Simulation summary

compound, theory, remark, 0 K thermochemical threshold energy [eV]
the gas-phase dissociative electron attachment e⁻ + InMe2(nBu) → InMe(nBu)⁻ + CH3, CCSD(T)//ωB97X-D3(BJ), not checked against measurements, 1.36
gas-phase dissociative ionization e⁻ + S(OH)(OtBu) → S(OH) + OtBu⁺ (rearranged) + 2 e⁻, PBE0-D3(BJ)//ωB97X-D3(BJ), not checked against measurements, 8.59